We ran r²SCAN on Ti2N [P42/mnm] (anti-rutile-type structure, in tension along [001], other stresses relaxed) and found that its distance between the Ti-N neighbours that the load stretches most (at 27.5% tensile strain) is 2.370 Å, its distance between the Ti-N neighbours that the load stretches most (at 30% tensile strain) is 2.398 Å, its distance between the Ti-N neighbours that the load stretches most (at 32.5% tensile strain) is 2.426 Å and its distance between the Ti-N neighbours that the load stretches most (at 35% tensile strain) is 2.456 Å.

When TiN [Fm-3m] (in shear on (111) along [11-2], other stresses relaxed) is calculated with r²SCAN, the distance between the Ti-N neighbours that the load stretches most (at 0% shear strain) is 2.116 Å, the distance between the Ti-N neighbours that the load stretches most (at 1.4% shear strain) is 2.122 Å, the distance between the Ti-N neighbours that the load stretches most (at 3.5% shear strain) is 2.133 Å, the distance between the Ti-N neighbours that the load stretches most (at 7% shear strain) is 2.152 Å, the distance between the Ti-N neighbours that the load stretches most (at 10.5% shear strain) is 2.173 Å and the distance between the Ti-N neighbours that the load stretches most (at 14% shear strain) is 2.196 Å.